CaLa₂Pd₄Al₃ in P4̄m2, tetragonal
functional: r²SCAN
5d orbital population per La atom (occupied states): 2.0
barycentre of the filled part of the La 5d band referenced to the Fermi energy: -2.20 eV
4f orbital population per La atom (occupied states): 0.1
barycentre of the filled part of the La 4f band referenced to the Fermi energy: -1.93 eV
4d orbital population per Pd atom (occupied states): 9.4
barycentre of the filled part of the Pd 4d band referenced to the Fermi energy: -3.47 eV

Rb8Co3O8 in C2/m
functional: r2SCAN+U
4p orbital population per Rb atom (occupied states): 6.0
DOS-weighted average of E − E_VBM over occupied Rb 4p states: -10.49 eV
3d orbital population per Co atom (occupied states): 7.0
DOS-weighted average of E − E_VBM over occupied Co 3d states: -4.29 eV
2p orbital population per O atom (occupied states): 5.2
DOS-weighted average of E − E_VBM over occupied O 2p states: -1.94 eV